Simulation summary

formula; case; functional; remark; mean Bader charge of the cations in cation layer 1 from the face the polarization points toward [e]; mean Bader charge of the cations in cation layer 2 from the face the polarization points toward [e]; mean Bader charge of the cations in cation layer 3 from the face the polarization points toward [e]; mean Bader charge of the cations in cation layer 4 from the face the polarization points toward [e]; mean Bader charge of the cations in cation layer 5 from the face the polarization points toward [e]; mean Bader charge of the cations in cation layer 6 from the face the polarization points toward [e]
a free-standing (111) film of 8 cation layers cut from polar orthorhombic (Pca21) HfO2; polar axis c, with 4 H2O taken up on each face and 1 × (H⁺ taken off on the positive face and H⁺ added on the negative face) per 45 Å² cell; r²SCAN+rVV10; not checked against measurements; 2.66; 2.66; 2.66; 2.66; 2.66; 2.66